Relaxed structures from a DFT study of Mo on Si's site at the C core of the basal 90° Shockley partial in SiC (P63mc)

They can include metastable forms and reference structures, such as a clean host or a free molecule. Learned potentials proposed many of the starting structures, and made any amorphous part.

The defect in the dipole's cell (C448MoSi447, net moment 2 μB), relaxed in r2SCAN:
896
Lattice="19.5527 -20.1928 -1.5565 17.7566 20.1928 1.5522 0 0 12.3107" pbc="T T T"
Si 8.974 -2.388 -0.178
C 8.891 -5.508 -0.06
C 17.578 -17.966 -0.017
Si 19.37 -17.343 -0.014
C 19.455 -15.449 -0.015
Si 15.939 -14.795 -0.014
Si 21.244 -14.823 -0.017
C 15.97 -12.905 -0.013
C 21.284 -12.919 -0.016
Si 14.206 -12.276 -0.013
Si 19.512 -12.287 -0.014
Si 24.853 -12.305 -0.021
C 14.205 -10.402 -0.012
C 19.521 -10.395 -0.013
C 24.865 -10.394 -0.016
Si 12.43 -9.792 -0.013
Si 17.743 -9.765 -0.012
Si 23.083 -9.753 -0.014
Si 28.433 -9.758 -0.017
C 12.413 -7.919 -0.018
C 17.721 -7.872 -0.01
C 23.076 -7.842 -0.01
C 28.442 -7.829 -0.01
Si 8.884 -7.356 -0.033
Si 14.172 -7.284 -0.011
Si 19.49 -7.24 -0.009
Si 24.858 -7.196 -0.009
Si 30.234 -7.204 -0.018
C 14.132 -5.407 -0.007
C 19.437 -5.35 -0.007
C 24.829 -5.284 -0.004
C 30.259 -5.287 -0.022
Si 10.646 -4.889 -0.016
Si 5.409 -4.807 -0.015
Si 15.876 -4.749 -0.005
Si 21.201 -4.705 -0.009
Si 32.08 -4.689 -0.013
Si 26.618 -4.617 0.03
C 10.654 -3.057 -0.004
C 5.487 -2.899 -0.007
C 15.776 -2.857 0.002
C 21.086 -2.81 -0.011
C 32.161 -2.783 -0.018
Si 3.751 -2.261 0.002
Si 13.992 -2.254 0.005
Si 19.267 -2.197 -0.005
Si 24.641 -2.115 0.012
Si 30.373 -2.107 -0.03
C 3.914 -0.396 0.038
C 13.788 -0.366 0.029
C 19.057 -0.312 -0.002
C 36.005 -0.305 -0.009
C 26.563 -2.683 0.091
Si 11.995 0.229 0.074
Mo 5.939 0.2 0.241
Si 27.168 0.538 0.37
Si 9.415 0.199 1.225
C 8.093 -3.039 1.379
Si 25.078 0.535 1.404
C 8.966 2.094 1.415
C 20.23 -17.98 1.529
C 22.119 -15.464 1.524
C 16.806 -15.432 1.524
Si 18.584 -14.808 1.523
Si 23.918 -14.841 1.52
C 13.326 -12.883 1.527
C 18.623 -12.912 1.524
C 23.952 -12.931 1.521
Si 16.856 -12.281 1.525
Si 22.177 -12.292 1.523
C 11.549 -10.412 1.527
C 16.86 -10.398 1.526
C 22.19 -10.391 1.525
C 27.54 -10.405 1.522
Si 9.773 -9.809 1.525
Si 15.085 -9.777 1.527
Si 20.408 -9.76 1.527
Si 25.76 -9.751 1.523
C 9.766 -7.945 1.513
C 15.064 -7.894 1.527
C 20.391 -7.86 1.529
C 25.762 -7.829 1.528
Si 11.531 -7.329 1.527
Si 16.825 -7.257 1.529
Si 22.167 -7.224 1.529
Si 27.548 -7.186 1.534
C 6.259 -5.454 1.519
C 11.512 -5.468 1.531
C 16.773 -5.371 1.533
C 22.118 -5.329 1.531
C 27.556 -5.266 1.546
Si 8.038 -4.885 1.464
Si 13.245 -4.789 1.532
Si 18.527 -4.726 1.532
Si 23.892 -4.674 1.533
Si 29.383 -4.655 1.531
C 2.878 -2.885 1.546
C 13.173 -2.898 1.544
C 18.413 -2.832 1.535
C 23.775 -2.78 1.535
C 29.453 -2.758 1.532
Si 11.403 -2.315 1.531
Si 16.611 -2.217 1.543
Si 21.938 -2.174 1.533
Si 33.114 -2.173 1.525
C 21.693 -0.292 1.531
C 33.357 -0.281 1.498
Si 19.894 0.328 1.541
Si 35.157 0.336 1.521
Si 29.924 0.395 1.523
C 3.355 2.193 1.541
C 19.725 2.221 1.543
Si 5.183 2.815 1.534
Si 10.754 2.756 1.517
Si 16.155 2.822 1.547
Si 21.469 2.865 1.54
Si 31.857 2.894 1.542
C 5.246 4.716 1.537
C 10.689 4.661 1.531
C 16.068 4.712 1.543
C 21.396 4.749 1.545
C 31.92 4.78 1.541
Si 7.059 5.316 1.507
Si 12.471 5.316 1.54
Si 17.838 5.355 1.543
Si 28.425 5.457 1.547
C 7.079 7.237 1.526
C 12.445 7.228 1.541
C 17.798 7.25 1.543
C 23.118 7.282 1.547
C 28.426 7.322 1.542
Si 10.657 7.859 1.538
Si 16.013 7.87 1.543
Si 21.342 7.887 1.544
Si 26.651 7.915 1.548
C 10.659 9.776 1.541
C 16.006 9.764 1.543
C 21.329 9.764 1.543
C 26.644 9.776 1.539
Si 14.229 10.402 1.543
Si 19.558 10.395 1.543
Si 24.867 10.382 1.541
C 14.25 12.309 1.546
C 19.572 12.286 1.544
C 24.866 12.25 1.536
Si 16.039 12.928 1.545
Si 21.348 12.899 1.542
C 16.094 14.823 1.547
C 21.389 14.783 1.543
Si 17.889 15.447 1.547
Si 16.252 17.993 1.549
Si 6.397 -2.38 1.556
Si 27.66 -2.092 1.607
C 11.168 -0.423 1.595
C 1.322 -0.32 1.557
C 16.393 -0.331 1.56
Si 3.127 0.298 1.559
Si 14.572 0.284 1.585
C 14.383 2.178 1.552
C 30.082 2.288 1.557
C 24.91 2.386 1.551
Si 26.662 2.991 1.601
C 26.664 4.846 1.573
Si 23.147 5.403 1.551
C 18.001 17.344 1.552
C 28.154 -0.239 1.736
C 6.883 -0.576 1.914
C 8.351 -0.56 2.549
Si 8.842 -2.38 2.93
Si 8.885 -7.345 3.049
C 8.884 -5.485 3.027
Si 24.682 -2.119 3.044
C 24.409 -0.237 3.001
C 30.817 -0.249 3.013
Si 22.554 0.36 3.049
Si 32.56 0.361 3.05
Si 7.944 2.72 2.972
C 7.955 4.644 3.025
C 17.572 -17.964 3.062
Si 19.364 -17.34 3.064
C 19.451 -15.447 3.063
Si 15.949 -14.782 3.064
Si 21.24 -14.821 3.061
C 15.977 -12.897 3.065
C 21.281 -12.918 3.061
Si 14.208 -12.278 3.067
Si 19.51 -12.287 3.063
Si 24.855 -12.307 3.056
C 14.207 -10.405 3.067
C 19.52 -10.395 3.065
C 24.867 -10.395 3.062
Si 12.432 -9.797 3.065
Si 17.741 -9.766 3.066
Si 23.084 -9.754 3.064
Si 28.433 -9.757 3.063
C 12.419 -7.929 3.061
C 17.72 -7.874 3.068
C 23.076 -7.843 3.067
C 28.442 -7.829 3.073
Si 14.174 -7.285 3.065
Si 19.489 -7.241 3.068
Si 24.858 -7.197 3.067
Si 30.234 -7.204 3.075
C 14.135 -5.408 3.067
C 19.435 -5.351 3.071
C 24.831 -5.287 3.069
C 30.261 -5.288 3.083
Si 5.408 -4.826 3.071
Si 10.627 -4.842 3.055
Si 15.875 -4.747 3.072
Si 21.199 -4.707 3.07
Si 32.086 -4.697 3.073
Si 26.621 -4.619 3.075
C 5.494 -2.95 3.084
C 10.597 -2.953 3.066
C 15.773 -2.854 3.08
C 21.08 -2.815 3.071
C 32.18 -2.802 3.077
C 26.571 -2.687 3.078
Si 3.785 -2.254 3.076
Si 13.983 -2.249 3.089
Si 19.264 -2.199 3.075
Si 30.411 -2.111 3.068
C 3.983 -0.354 3.096
C 13.703 -0.367 3.144
C 19.046 -0.315 3.073
C 35.991 -0.302 3.075
Si 0.492 0.321 3.094
Si 17.248 0.311 3.087
C 6.069 2.137 3.061
C 11.664 2.119 3.089
C 17.071 2.204 3.083
C 22.354 2.247 3.081
C 32.709 2.255 3.074
C 27.525 2.377 3.148
Si 2.487 2.831 3.085
Si 13.455 2.782 3.091
Si 18.825 2.843 3.079
Si 24.07 2.929 3.101
Si 34.484 2.871 3.073
Si 29.276 2.999 3.092
C 13.378 4.681 3.081
C 18.741 4.73 3.081
C 24.03 4.801 3.101
C 29.299 4.851 3.082
Si 9.76 5.281 3.064
Si 15.158 5.335 3.083
Si 20.5 5.373 3.083
Si 25.782 5.444 3.107
Si 31.07 5.436 3.08
C 9.759 7.211 3.074
C 15.122 7.239 3.082
C 20.463 7.262 3.083
C 25.769 7.31 3.091
Si 7.979 7.867 3.068
Si 13.334 7.861 3.082
Si 18.683 7.878 3.082
Si 23.994 7.903 3.086
Si 29.31 7.918 3.082
C 13.332 9.768 3.082
C 18.672 9.764 3.082
C 23.983 9.769 3.08
Si 11.553 10.421 3.081
Si 16.898 10.398 3.082
Si 22.211 10.389 3.081
C 11.568 12.345 3.084
C 16.917 12.296 3.083
C 22.217 12.27 3.08
Si 18.698 12.915 3.084
Si 23.991 12.868 3.075
Si 13.366 12.952 3.083
C 18.749 14.803 3.086
C 13.41 14.851 3.084
Si 20.533 15.419 3.088
Si 15.22 15.467 3.086
C 15.325 17.365 3.086
Si 18.903 17.976 3.095
Si 5.779 0.247 3.182
Si 11.825 0.218 3.193
Si 27.874 0.565 3.442
Si 8.367 0.208 4.329
C 8.064 -3.013 4.508
Si 29.967 0.54 4.471
C 8.8 2.081 4.507
C 20.228 -17.978 4.601
Si 22.035 -17.358 4.603
C 22.118 -15.462 4.598
C 16.803 -15.434 4.603
Si 18.582 -14.808 4.603
Si 23.918 -14.844 4.592
C 13.323 -12.89 4.606
C 18.622 -12.912 4.603
C 23.952 -12.933 4.594
Si 16.856 -12.281 4.605
Si 22.177 -12.292 4.599
C 11.55 -10.412 4.604
C 16.86 -10.397 4.606
C 22.19 -10.392 4.602
C 27.539 -10.407 4.598
Si 9.774 -9.811 4.6
Si 15.084 -9.775 4.605
Si 20.409 -9.759 4.604
Si 25.761 -9.75 4.601
C 9.767 -7.949 4.587
C 15.063 -7.891 4.606
C 20.393 -7.859 4.607
C 25.761 -7.827 4.607
Si 11.531 -7.327 4.593
Si 16.824 -7.256 4.607
Si 22.169 -7.221 4.606
Si 27.544 -7.176 4.612
C 6.259 -5.467 4.601
C 11.512 -5.464 4.589
C 16.772 -5.371 4.611
C 22.125 -5.324 4.608
C 27.534 -5.242 4.624
Si 8.024 -4.874 4.563
Si 13.252 -4.801 4.607
Si 18.527 -4.726 4.611
Si 23.903 -4.667 4.606
Si 29.338 -4.603 4.608
C 2.89 -2.867 4.618
C 13.189 -2.92 4.619
C 18.412 -2.833 4.614
C 23.809 -2.765 4.599
C 29.335 -2.63 4.604
Si 11.424 -2.37 4.636
Si 6.382 -2.301 4.616
Si 16.613 -2.217 4.619
Si 21.95 -2.172 4.603
Si 33.124 -2.174 4.607
C 1.359 -0.318 4.634
C 16.407 -0.331 4.626
C 21.693 -0.292 4.58
C 33.355 -0.282 4.605
Si 14.598 0.286 4.644
Si 19.892 0.328 4.602
Si 35.152 0.338 4.615
Si 25.118 0.387 4.6
C 3.367 2.189 4.627
C 14.399 2.18 4.625
C 19.72 2.22 4.617
C 24.957 2.285 4.632
C 30.14 2.391 4.62
Si 10.686 2.686 4.602
Si 5.199 2.788 4.624
Si 16.163 2.824 4.622
Si 21.462 2.865 4.617
Si 31.89 2.936 4.615
C 10.656 4.621 4.61
C 5.255 4.692 4.612
C 16.073 4.714 4.62
C 21.393 4.751 4.621
C 26.662 4.833 4.649
C 31.94 4.809 4.617
Si 7.064 5.297 4.586
Si 12.453 5.296 4.617
Si 17.841 5.356 4.62
Si 23.14 5.416 4.627
Si 28.426 5.447 4.63
C 7.08 7.225 4.603
C 12.436 7.216 4.618
C 17.8 7.251 4.621
C 23.114 7.29 4.625
C 28.426 7.315 4.623
Si 10.653 7.856 4.614
Si 16.014 7.87 4.62
Si 21.339 7.889 4.622
Si 26.651 7.913 4.627
C 10.658 9.775 4.618
C 16.007 9.765 4.621
C 21.327 9.766 4.62
C 26.644 9.773 4.617
Si 14.23 10.405 4.62
Si 19.556 10.395 4.621
Si 24.869 10.383 4.618
C 14.25 12.312 4.622
C 19.57 12.284 4.622
C 24.868 12.254 4.613
Si 16.039 12.929 4.622
Si 21.346 12.894 4.621
C 16.093 14.824 4.624
C 21.388 14.773 4.623
Si 17.888 15.449 4.626
C 17.998 17.346 4.632
Si 16.248 17.994 4.629
Si 27.379 -2.063 4.673
C 6.61 -0.402 4.712
Si 3.18 0.297 4.657
Si 26.668 2.973 4.675
C 11.031 -0.54 4.845
C 26.893 -0.232 4.798
C 9.496 -0.557 5.545
Si 8.979 -2.389 5.984
C 17.577 -17.965 6.137
Si 19.368 -17.341 6.14
C 19.453 -15.448 6.14
Si 15.938 -14.795 6.142
Si 21.242 -14.821 6.139
C 15.97 -12.905 6.143
C 21.283 -12.918 6.139
Si 14.206 -12.276 6.143
Si 19.511 -12.287 6.141
Si 24.852 -12.304 6.132
C 14.205 -10.403 6.143
C 19.52 -10.394 6.143
C 24.866 -10.393 6.139
Si 12.43 -9.793 6.143
Si 17.742 -9.765 6.144
Si 23.083 -9.753 6.141
Si 28.433 -9.758 6.138
C 12.413 -7.919 6.14
C 17.721 -7.872 6.146
C 23.076 -7.842 6.145
C 28.442 -7.829 6.145
Si 8.884 -7.357 6.124
Si 14.172 -7.284 6.146
Si 19.49 -7.24 6.146
Si 24.858 -7.196 6.146
Si 30.234 -7.204 6.137
C 8.892 -5.508 6.098
C 19.437 -5.35 6.148
C 30.259 -5.287 6.133
Si 10.647 -4.891 6.141
Si 5.409 -4.815 6.136
Si 21.201 -4.705 6.147
Si 32.079 -4.689 6.142
C 5.491 -2.928 6.139
C 21.086 -2.81 6.145
C 32.16 -2.783 6.137
Si 30.372 -2.107 6.125
C 24.233 -0.261 6.104
C 36.007 -0.304 6.144
C 30.638 -0.216 6.078
Si 22.489 0.351 6.13
Si 32.491 0.372 6.122
C 11.691 2.12 6.144
Si 7.954 2.726 6.091
C 7.958 4.648 6.124
Si 9.76 5.285 6.144
Si 7.978 7.866 6.145
C 14.132 -5.407 6.15
C 24.829 -5.284 6.151
Si 15.876 -4.749 6.151
Si 26.618 -4.617 6.186
C 10.657 -3.06 6.154
C 15.777 -2.857 6.159
C 26.563 -2.683 6.246
Si 13.993 -2.255 6.163
Si 3.79 -2.239 6.162
Si 19.267 -2.197 6.151
Si 24.641 -2.115 6.167
C 13.789 -0.367 6.187
C 4.054 -0.346 6.217
C 19.057 -0.312 6.154
Si 11.997 0.228 6.233
Si 0.495 0.323 6.16
Si 17.243 0.311 6.168
C 6.098 2.145 6.178
C 17.069 2.204 6.164
C 22.345 2.246 6.152
C 32.696 2.257 6.153
C 27.514 2.354 6.226
Si 13.467 2.795 6.155
Si 18.826 2.841 6.16
Si 24.065 2.934 6.155
Si 29.267 2.947 6.174
Si 34.479 2.868 6.154
C 13.383 4.688 6.156
C 18.741 4.729 6.16
C 24.027 4.802 6.159
C 29.293 4.819 6.168
Si 15.161 5.339 6.157
Si 20.501 5.372 6.161
Si 25.782 5.442 6.181
Si 31.063 5.425 6.158
C 9.759 7.213 6.151
C 15.124 7.24 6.158
C 20.463 7.261 6.161
C 25.769 7.309 6.168
Si 13.335 7.86 6.156
Si 18.683 7.877 6.16
Si 23.994 7.902 6.163
Si 29.311 7.918 6.16
C 13.334 9.766 6.157
C 18.672 9.764 6.16
C 23.984 9.768 6.158
Si 11.555 10.416 6.158
Si 16.898 10.398 6.16
Si 22.211 10.388 6.159
C 11.574 12.333 6.162
C 16.918 12.297 6.161
C 22.217 12.267 6.158
Si 13.368 12.949 6.163
Si 18.699 12.917 6.161
Si 23.992 12.862 6.155
C 13.416 14.848 6.166
C 18.752 14.807 6.163
Si 20.538 15.428 6.163
Si 15.222 15.465 6.164
C 15.33 17.363 6.167
Si 18.911 17.978 6.171
Si 5.934 0.247 6.284
Si 27.168 0.538 6.525
Si 9.418 0.205 7.365
C 8.071 -3.032 7.525
Si 8.03 -4.881 7.617
Si 25.078 0.535 7.559
C 8.971 2.098 7.568
C 20.228 -17.979 7.681
Si 22.038 -17.359 7.683
C 22.118 -15.462 7.678
C 16.806 -15.432 7.68
Si 18.584 -14.808 7.679
Si 23.917 -14.838 7.668
C 13.326 -12.883 7.683
C 18.623 -12.912 7.68
C 23.952 -12.929 7.671
Si 16.857 -12.281 7.68
Si 22.177 -12.291 7.677
C 11.549 -10.412 7.683
C 16.86 -10.398 7.681
C 22.19 -10.391 7.68
C 27.54 -10.404 7.676
Si 9.773 -9.809 7.681
Si 15.085 -9.777 7.683
Si 20.408 -9.76 7.682
Si 25.76 -9.751 7.678
C 9.766 -7.945 7.67
C 15.064 -7.894 7.683
C 20.391 -7.86 7.684
C 25.762 -7.829 7.684
Si 11.531 -7.327 7.684
Si 16.825 -7.257 7.685
Si 22.167 -7.224 7.684
Si 27.548 -7.185 7.689
C 6.257 -5.46 7.673
C 11.511 -5.466 7.689
C 16.774 -5.371 7.689
C 22.118 -5.329 7.686
C 27.556 -5.266 7.701
Si 13.244 -4.788 7.688
Si 18.528 -4.726 7.688
Si 23.892 -4.674 7.688
Si 29.383 -4.655 7.687
C 2.885 -2.873 7.691
C 13.171 -2.897 7.701
C 18.414 -2.832 7.691
C 23.775 -2.78 7.691
C 29.453 -2.758 7.687
Si 6.373 -2.358 7.682
Si 11.4 -2.312 7.688
Si 16.612 -2.216 7.699
Si 21.938 -2.174 7.688
Si 33.114 -2.173 7.679
C 1.337 -0.318 7.697
C 16.394 -0.331 7.716
C 21.693 -0.292 7.686
C 33.355 -0.281 7.652
Si 3.143 0.303 7.709
Si 14.574 0.285 7.742
Si 19.894 0.329 7.696
Si 35.155 0.336 7.673
Si 29.923 0.395 7.678
C 3.35 2.196 7.697
C 14.384 2.178 7.707
C 19.725 2.221 7.698
C 30.082 2.288 7.712
C 24.91 2.386 7.707
Si 5.179 2.806 7.69
Si 10.755 2.76 7.672
Si 16.155 2.822 7.702
Si 21.469 2.865 7.695
Si 31.857 2.894 7.697
C 5.247 4.705 7.684
C 10.689 4.662 7.686
C 16.069 4.713 7.698
C 21.396 4.749 7.7
C 26.665 4.846 7.729
C 31.92 4.78 7.697
Si 7.056 5.313 7.661
Si 12.471 5.317 7.695
Si 17.839 5.355 7.698
Si 23.147 5.403 7.706
Si 28.426 5.457 7.703
C 7.077 7.235 7.68
C 12.444 7.228 7.696
C 17.798 7.25 7.698
C 23.118 7.282 7.703
C 28.426 7.321 7.698
Si 10.655 7.856 7.692
Si 16.013 7.87 7.698
Si 21.341 7.886 7.7
Si 26.651 7.914 7.704
C 10.658 9.775 7.696
C 16.007 9.764 7.698
C 21.328 9.763 7.698
C 26.644 9.774 7.695
Si 14.229 10.403 7.698
Si 19.558 10.395 7.698
Si 24.868 10.381 7.696
C 24.867 12.247 7.692
C 14.251 12.309 7.701
C 19.572 12.285 7.699
Si 16.039 12.929 7.701
Si 21.347 12.896 7.697
C 16.094 14.823 7.703
C 21.389 14.779 7.697
Si 17.89 15.448 7.702
C 18.001 17.345 7.706
Si 16.253 17.994 7.704
Si 27.66 -2.092 7.762
C 11.165 -0.421 7.758
Si 26.662 2.991 7.757
C 6.751 -0.521 7.903
C 28.154 -0.239 7.892
C 8.283 -0.528 8.622
Si 8.809 -2.357 9.066
Si 7.944 2.725 9.123
C 17.573 -17.965 9.217
Si 19.366 -17.342 9.219
C 19.452 -15.448 9.218
Si 15.949 -14.782 9.22
Si 21.241 -14.821 9.216
C 15.977 -12.897 9.221
C 21.282 -12.918 9.216
Si 14.208 -12.278 9.223
Si 19.511 -12.287 9.219
Si 24.854 -12.306 9.21
C 14.207 -10.405 9.222
C 19.52 -10.395 9.221
C 24.867 -10.394 9.217
Si 12.432 -9.796 9.221
Si 17.742 -9.767 9.222
Si 23.084 -9.753 9.219
Si 28.433 -9.757 9.218
C 12.419 -7.928 9.217
C 17.72 -7.874 9.223
C 23.076 -7.843 9.222
C 28.441 -7.828 9.228
Si 8.883 -7.342 9.204
Si 14.174 -7.285 9.22
Si 19.489 -7.241 9.224
Si 24.858 -7.197 9.223
Si 30.234 -7.204 9.23
C 8.879 -5.481 9.18
C 14.135 -5.407 9.222
C 19.435 -5.351 9.227
C 24.831 -5.287 9.224
C 30.261 -5.288 9.238
Si 5.406 -4.822 9.219
Si 10.619 -4.833 9.209
Si 15.875 -4.747 9.228
Si 21.199 -4.707 9.226
Si 32.086 -4.697 9.228
Si 26.621 -4.619 9.23
C 5.489 -2.946 9.224
C 10.575 -2.938 9.217
C 15.772 -2.853 9.236
C 21.08 -2.815 9.226
C 32.18 -2.802 9.232
C 26.571 -2.687 9.233
Si 3.778 -2.251 9.229
Si 13.982 -2.248 9.245
Si 19.264 -2.199 9.23
Si 24.682 -2.119 9.199
Si 30.411 -2.111 9.224
C 3.961 -0.351 9.248
C 19.047 -0.315 9.229
C 35.989 -0.302 9.222
C 24.409 -0.237 9.156
C 30.817 -0.249 9.168
Si 0.488 0.322 9.236
Si 17.249 0.311 9.243
Si 22.554 0.36 9.205
Si 32.561 0.361 9.205
C 6.067 2.141 9.209
C 11.666 2.122 9.243
C 17.071 2.205 9.238
C 22.354 2.247 9.237
C 32.709 2.255 9.229
Si 13.456 2.784 9.246
Si 18.826 2.844 9.235
Si 34.484 2.871 9.228
Si 29.276 2.999 9.247
C 7.955 4.648 9.179
C 13.379 4.683 9.236
C 18.741 4.73 9.236
C 29.3 4.851 9.237
Si 9.76 5.283 9.22
Si 15.159 5.336 9.238
Si 20.501 5.373 9.238
Si 31.07 5.436 9.236
C 9.759 7.212 9.23
C 15.123 7.239 9.237
C 20.463 7.262 9.238
C 25.769 7.31 9.247
Si 7.979 7.868 9.223
Si 13.334 7.862 9.236
Si 18.683 7.877 9.237
Si 23.994 7.903 9.242
Si 29.31 7.917 9.238
C 13.332 9.768 9.237
C 18.672 9.764 9.237
C 23.983 9.769 9.236
Si 11.553 10.421 9.235
Si 16.898 10.398 9.237
Si 22.211 10.388 9.236
C 11.568 12.345 9.239
C 16.918 12.296 9.239
C 22.217 12.268 9.235
Si 18.699 12.916 9.238
Si 23.99 12.865 9.23
Si 13.366 12.952 9.238
C 18.752 14.806 9.24
C 13.41 14.851 9.239
Si 20.537 15.425 9.238
Si 15.22 15.467 9.24
C 15.324 17.365 9.24
Si 18.907 17.978 9.245
C 13.704 -0.365 9.3
Si 11.826 0.222 9.349
Si 5.752 0.254 9.271
C 27.526 2.377 9.303
Si 24.07 2.929 9.257
C 24.03 4.801 9.256
Si 25.782 5.444 9.262
Si 27.874 0.565 9.598
Si 8.349 0.226 10.442
Si 29.968 0.54 10.627
Si 23.919 -14.841 10.746
C 23.953 -12.931 10.749
C 9.767 -7.947 10.741
Si 11.529 -7.324 10.747
C 11.509 -5.459 10.741
Si 8.021 -4.869 10.716
C 8.056 -3.007 10.658
C 21.693 -0.292 10.736
C 8.804 2.092 10.654
Si 7.065 5.305 10.74
C 20.23 -17.981 10.757
Si 22.038 -17.36 10.756
C 22.12 -15.463 10.753
C 16.804 -15.435 10.758
Si 18.584 -14.81 10.758
C 13.322 -12.89 10.761
C 18.623 -12.913 10.759
Si 16.857 -12.281 10.76
Si 22.178 -12.292 10.755
C 11.55 -10.412 10.759
C 16.86 -10.398 10.761
C 22.19 -10.391 10.758
C 27.539 -10.405 10.754
Si 9.774 -9.81 10.755
Si 15.085 -9.775 10.76
Si 20.409 -9.759 10.76
Si 25.76 -9.75 10.757
C 15.063 -7.892 10.761
C 20.393 -7.859 10.762
C 25.76 -7.827 10.762
Si 16.824 -7.256 10.762
Si 22.17 -7.221 10.762
Si 27.544 -7.176 10.767
C 6.255 -5.457 10.757
C 16.773 -5.371 10.766
C 22.125 -5.324 10.764
C 27.534 -5.242 10.78
Si 13.249 -4.798 10.761
Si 18.527 -4.726 10.766
Si 23.903 -4.667 10.762
Si 29.338 -4.604 10.763
C 2.879 -2.883 10.762
C 13.183 -2.918 10.771
C 18.413 -2.833 10.769
C 23.809 -2.765 10.754
C 29.335 -2.63 10.759
Si 11.415 -2.364 10.786
Si 6.371 -2.304 10.752
Si 16.613 -2.217 10.774
Si 21.95 -2.172 10.758
Si 33.125 -2.174 10.762
Si 27.379 -2.063 10.828
C 6.596 -0.419 10.766
C 1.332 -0.319 10.776
C 16.408 -0.331 10.781
C 33.357 -0.282 10.76
Si 3.147 0.296 10.796
Si 14.6 0.288 10.799
Si 19.892 0.328 10.758
Si 35.155 0.336 10.768
Si 25.118 0.387 10.755
C 3.368 2.19 10.779
C 14.4 2.181 10.78
C 19.72 2.22 10.773
C 24.957 2.285 10.788
C 30.14 2.39 10.775
Si 10.689 2.69 10.754
Si 5.203 2.804 10.766
Si 16.163 2.825 10.777
Si 21.462 2.865 10.773
Si 31.891 2.936 10.771
Si 26.668 2.973 10.83
C 10.659 4.625 10.765
C 5.252 4.709 10.757
C 16.073 4.715 10.775
C 21.393 4.751 10.777
C 26.662 4.833 10.804
C 31.94 4.808 10.772
Si 12.455 5.298 10.771
Si 17.841 5.357 10.776
Si 23.14 5.416 10.783
Si 28.425 5.447 10.786
C 7.081 7.231 10.757
C 12.437 7.218 10.772
C 17.8 7.251 10.776
C 23.114 7.29 10.78
C 28.426 7.315 10.779
Si 10.655 7.86 10.768
Si 16.014 7.87 10.775
Si 21.339 7.89 10.777
Si 26.651 7.913 10.782
C 10.658 9.777 10.772
C 16.007 9.765 10.776
C 21.327 9.766 10.776
C 26.643 9.773 10.773
Si 14.229 10.405 10.775
Si 19.556 10.395 10.776
Si 24.868 10.384 10.774
C 14.25 12.312 10.777
C 19.57 12.284 10.777
C 24.867 12.255 10.77
Si 16.039 12.929 10.777
Si 21.345 12.894 10.774
C 16.093 14.824 10.778
C 21.387 14.772 10.774
Si 17.888 15.448 10.779
C 17.997 17.346 10.781
Si 16.247 17.994 10.78
C 11.024 -0.534 10.998
C 26.893 -0.232 10.954
C 9.476 -0.554 11.677
C 30.64 -0.216 12.233
Si 7.97 2.756 12.238
C 24.233 -0.261 12.259
Si 0.492 0.319 12.316
Si 17.243 0.311 12.323
Si 22.489 0.351 12.285
Si 32.494 0.371 12.278
C 11.691 2.122 12.299
C 17.069 2.204 12.319
C 22.345 2.246 12.307
C 6.125 2.254 12.314
C 32.697 2.256 12.308
Si 13.467 2.795 12.31
Si 18.825 2.841 12.315
Si 24.065 2.934 12.31
Si 29.267 2.947 12.33
Si 34.48 2.867 12.31
C 7.973 4.671 12.278
C 13.383 4.689 12.311
C 18.741 4.729 12.315
C 24.027 4.803 12.314
C 29.293 4.82 12.323
Si 9.767 5.296 12.299
Si 15.161 5.339 12.312
Si 20.501 5.372 12.316
Si 25.782 5.442 12.336
Si 31.063 5.424 12.314
C 9.764 7.221 12.307
C 15.124 7.24 12.313
C 20.463 7.261 12.316
C 25.769 7.309 12.323
Si 7.98 7.869 12.301
Si 13.335 7.86 12.311
Si 18.683 7.878 12.316
Si 23.993 7.902 12.319
Si 29.31 7.919 12.315
C 13.334 9.766 12.313
C 18.672 9.764 12.315
C 23.983 9.769 12.313
Si 11.555 10.417 12.313
Si 16.897 10.398 12.315
Si 22.211 10.389 12.314
C 11.574 12.334 12.317
C 16.916 12.296 12.316
C 22.217 12.269 12.313
Si 13.368 12.949 12.318
Si 18.697 12.915 12.316
Si 23.99 12.867 12.311
C 13.416 14.848 12.321
C 18.749 14.804 12.317
Si 20.533 15.421 12.312
Si 15.223 15.465 12.319
C 15.332 17.363 12.321
Si 18.904 17.976 12.321
C 27.514 2.354 12.382
